Calculated properties

Q: What does LAK on r2SCAN geometries give for Fd-3m diamond doped to a level of 2.8×10²¹/cm³ by replacing 1.56% of its C with In (periodic charge-neutral doping, pristine r2SCAN lattice constants, SOC not included) (remark: not checked against measurements)?
A: The shift on doping of the lowest level into which the conduction band edge splits (minority spin) is 0.011 eV, the spectral weight of the lowest level into which the conduction band edge splits (minority spin) is 49 %, the shift on doping of the second-lowest level into which the conduction band edge splits (minority spin) is 0.110 eV and the spectral weight of the second-lowest level into which the conduction band edge splits (minority spin) is 38 %.

Task: estimate the DFT-r2SCAN result for MgZnO2 (Pmc21) with W on 6.25% of the Mg sites (1.3×10²¹ cm⁻³) (ordered alloy, periodic array of neutral dopants, at the undoped r2SCAN lattice, site symmetry m, no spin-orbit coupling) (remark: not checked against measurements; another form is close in energy, and other methods may prefer it; the conduction band edge is ill-defined).
Answer: shift on doping of the lowest level into which the conduction band edge splits (majority spin) -0.735 eV, spectral weight of the lowest level into which the conduction band edge splits (majority spin) 54 %, shift on doping of the second-lowest level into which the conduction band edge splits (majority spin) 0.625 eV and spectral weight of the second-lowest level into which the conduction band edge splits (majority spin) 43 %

Q: What does LAK on r2SCAN geometries give for GaP:Ge (F-43m, [Ge] = 1.5×10²¹ cm⁻³, 6.25% of the Ga sublattice) (periodic charge-neutral doping, pristine r2SCAN lattice constants, SOC not included) (remark: not checked against measurements; its carriers are neither clearly free nor bound; the conduction band edge is ill-defined)?
A: The shift on doping of the lowest level into which the conduction band edge splits (majority spin) is -0.257 eV, the spectral weight of the lowest level into which the conduction band edge splits (majority spin) is 60 %, the shift on doping of the second-lowest level into which the conduction band edge splits (majority spin) is 0.081 eV and the spectral weight of the second-lowest level into which the conduction band edge splits (majority spin) is 38 %.

Q: What does HSE06 on r2SCAN geometries give for Ge (Fd-3m) with Ti on 1.56% of the Ge sites (6.8×10²⁰ cm⁻³) (periodic array of neutral dopants, at the undoped r2SCAN lattice, no spin-orbit coupling, conduction band edge taken at L) (remark: not checked against measurements)?
A: The shift on doping of the lowest level into which the conduction band edge splits is -0.029 eV, the spectral weight of the lowest level into which the conduction band edge splits is 7 %, the shift on doping of the second-lowest level into which the conduction band edge splits is 0.034 eV, the spectral weight of the second-lowest level into which the conduction band edge splits is 70 %, the shift on doping of the third-lowest level into which the conduction band edge splits is 0.311 eV and the spectral weight of the third-lowest level into which the conduction band edge splits is 10 %.

Task: estimate the HSE06 on r2SCAN geometries result for monoclinic β-Ga2O3 (C2/m) with 4.17% of the Ga atoms replaced by P (1.6×10²¹ cm⁻³) (periodic neutral impurity centers of C_1h symmetry, 4 O in the first coordination shell, pristine r2SCAN lattice vectors, non-SOC calculation) (remark: not checked against measurements; another form is close in energy, and other methods may prefer it; the conduction band edge is ill-defined).
Answer: shift on doping of the lowest level into which the conduction band edge splits -1.614 eV, spectral weight of the lowest level into which the conduction band edge splits 29 %, shift on doping of the second-lowest level into which the conduction band edge splits 0.416 eV and spectral weight of the second-lowest level into which the conduction band edge splits 68 %

Task: estimate the HSE06 on r2SCAN+rVV10 geometries result for 2H-WS2 (space group P63/mmc) with Ti replacing 4.17% of the W atoms (7.7×10²⁰ cm⁻³) (neutral dopants periodically arranged in the layered bulk, cell fixed to the undoped r2SCAN+rVV10 one, spin-orbit interaction omitted) (remark: not checked against measurements).
Answer: shift on doping of the lowest level into which the conduction band edge splits 0.008 eV, spectral weight of the lowest level into which the conduction band edge splits 29 %, shift on doping of the second-lowest level into which the conduction band edge splits 0.053 eV, spectral weight of the second-lowest level into which the conduction band edge splits 31 %, shift on doping of the third-lowest level into which the conduction band edge splits 0.109 eV and spectral weight of the third-lowest level into which the conduction band edge splits 37 %

Q: What does TASK on r2SCAN+rVV10 geometries give for Ti-substituted 2H-WSe2 (P63/mmc, 12.5% of the W sublattice, 2.0×10²¹ dopants/cm³) (neutral dopants periodically arranged in the layered bulk, cell fixed to the undoped r2SCAN+rVV10 one, spin-orbit interaction omitted) (remark: not checked against measurements; its carriers are neither clearly free nor bound)?
A: The shift on doping of the lowest level into which the conduction band edge splits is 0.073 eV, the spectral weight of the lowest level into which the conduction band edge splits is 66 %, the shift on doping of the second-lowest level into which the conduction band edge splits is 0.266 eV and the spectral weight of the second-lowest level into which the conduction band edge splits is 23 %.

Q: What does TASK on r2SCAN geometries give for R3m InGaZnO4 with 6.25% of the O atoms replaced by I (3.1×10²¹ cm⁻³) (Ga and Zn separated into different layers, periodic neutral dopants, 1Ga+3Zn neighbor site, undoped r2SCAN lattice parameters, w/o SOC) (remark: not checked against measurements; the structure may be peculiar to so small a cell; its carriers are neither clearly free nor bound; the conduction band edge is ill-defined)?
A: The shift on doping of the lowest level into which the conduction band edge splits is -0.477 eV, the spectral weight of the lowest level into which the conduction band edge splits is 74 %, the shift on doping of the second-lowest level into which the conduction band edge splits is 1.894 eV and the spectral weight of the second-lowest level into which the conduction band edge splits is 14 %.

Task: estimate the DFT-r2SCAN result for bulk Ge (Fd-3m) containing Be_Ge defects at a site fraction of 1.56% (6.8×10²⁰ cm⁻³) (neutral dopants on a regular lattice, r2SCAN cell of the dopant-free crystal, SOC off, L valley used for the CBM) (remark: not checked against measurements).
Answer: shift on doping of the lowest level into which the conduction band edge splits 0.018 eV, spectral weight of the lowest level into which the conduction band edge splits 8 %, shift on doping of the second-lowest level into which the conduction band edge splits 0.064 eV, spectral weight of the second-lowest level into which the conduction band edge splits 74 %, shift on doping of the third-lowest level into which the conduction band edge splits 0.282 eV and spectral weight of the third-lowest level into which the conduction band edge splits 14 %

Task: estimate the TASK on r2SCAN+rVV10 geometries result for Sn-doped γ-InSe (space group R3m), 6.25% Sn on the In sublattice, 1.1×10²¹ cm⁻³ (bulk van der Waals crystal, ordered neutral dopants on the site next to 3 Se and 1 In in the layer's upper half along z, lattice fixed at undoped-host r2SCAN+rVV10 values, 3m site, without spin-orbit coupling) (remark: not checked against measurements; another form is close in energy, and other methods may prefer it; its carriers are neither clearly free nor bound; the conduction band edge is ill-defined).
Answer: shift on doping of the lowest level into which the conduction band edge splits (minority spin) -0.572 eV, spectral weight of the lowest level into which the conduction band edge splits (minority spin) 34 %, shift on doping of the second-lowest level into which the conduction band edge splits (minority spin) 0.121 eV and spectral weight of the second-lowest level into which the conduction band edge splits (minority spin) 63 %

Q: What does TASK on r2SCAN geometries give for R3m InGaZnO4 with 11.1% of the Zn atoms replaced by Sb (1.4×10²¹ cm⁻³) (ordered uncharged dopants of point symmetry m, crystal with separate gallium and zinc layers, r2SCAN-optimized lattice of the undoped material, spin-orbit effects ignored) (remark: not checked against measurements; another form is close in energy, and other methods may prefer it)?
A: The shift on doping of the lowest level into which the conduction band edge splits is -1.647 eV, the spectral weight of the lowest level into which the conduction band edge splits is 28 %, the shift on doping of the second-lowest level into which the conduction band edge splits is 0.349 eV and the spectral weight of the second-lowest level into which the conduction band edge splits is 70 %.

Task: estimate the DFT-r2SCAN result for heavily Te-doped In2O3 (Ia-3) with 3.12% substitution on the In sublattice (9.5×10²⁰ cm⁻³) (periodically repeated neutral dopants, site with 6 O neighbors and point symmetry 3, r2SCAN lattice constants of the pristine host, no SOC) (remark: not checked against measurements; another form is close in energy, and other methods may prefer it).
Answer: shift on doping of the lowest level into which the conduction band edge splits -0.965 eV, spectral weight of the lowest level into which the conduction band edge splits 37 %, shift on doping of the second-lowest level into which the conduction band edge splits 0.417 eV and spectral weight of the second-lowest level into which the conduction band edge splits 61 %

Q: What does LAK on r2SCAN geometries give for GaAlAs2 (P-4m2) with C on 3.12% of the As sites (6.8×10²⁰ cm⁻³) (ordered alloy, periodic array of neutral dopants, at the undoped r2SCAN lattice, no spin-orbit coupling) (remark: not checked against measurements)?
A: The shift on doping of the lowest level into which the conduction band edge splits is -0.106 eV, the spectral weight of the lowest level into which the conduction band edge splits is 34 %, the shift on doping of the second-lowest level into which the conduction band edge splits is 0.054 eV, the spectral weight of the second-lowest level into which the conduction band edge splits is 49 %, the shift on doping of the third-lowest level into which the conduction band edge splits is 0.147 eV and the spectral weight of the third-lowest level into which the conduction band edge splits is 15 %.

Q: What does LAK on r2SCAN+rVV10 geometries give for Sn_In-substituted γ-InSe (R3m) at an Sn fraction of 3.12% on the In site, 5.3×10²⁰ cm⁻³ (bulk layered crystal, periodic array of neutral dopants, site beside 3 Se and 1 In (in its layer's upper half, along z), at the undoped r2SCAN+rVV10 lattice, site symmetry m, no spin-orbit coupling) (remark: not checked against measurements; another form is close in energy, and other methods may prefer it; the conduction band edge is ill-defined)?
A: The shift on doping of the lowest level into which the conduction band edge splits (majority spin) is -0.533 eV, the spectral weight of the lowest level into which the conduction band edge splits (majority spin) is 30 %, the shift on doping of the second-lowest level into which the conduction band edge splits (majority spin) is 0.113 eV and the spectral weight of the second-lowest level into which the conduction band edge splits (majority spin) is 66 %.

Task: estimate the TASK on r2SCAN geometries result for GaAlAs2 (P-4m2) containing 1.4×10²¹ Be atoms/cm³ in place of 12.5% of the Ga atoms (ordered-alloy model without spin-orbit coupling, periodic arrangement of neutral dopant atoms, undoped bulk r2SCAN cell dimensions) (remark: not checked against measurements).
Answer: shift on doping of the lowest level into which the conduction band edge splits 0.072 eV, spectral weight of the lowest level into which the conduction band edge splits 50 %, shift on doping of the second-lowest level into which the conduction band edge splits 0.308 eV and spectral weight of the second-lowest level into which the conduction band edge splits 45 %

Task: estimate the r2SCAN on r2SCAN+rVV10 geometries result for 2H-MoSe2 (space group P63/mmc) with Cl replacing 1% of the Se atoms (3.2×10²⁰ cm⁻³) (bulk layered host, neutral dopants in periodic supercell geometry, lattice held at undoped r2SCAN+rVV10 values, site sym. 3m, w/o SOC) (remark: not checked against measurements; another form is close in energy, and other methods may prefer it).
Answer: shift on doping of the lowest level into which the conduction band edge splits (majority spin) -0.059 eV, spectral weight of the lowest level into which the conduction band edge splits (majority spin) 66 %, shift on doping of the second-lowest level into which the conduction band edge splits (majority spin) 0.017 eV and spectral weight of the second-lowest level into which the conduction band edge splits (majority spin) 28 %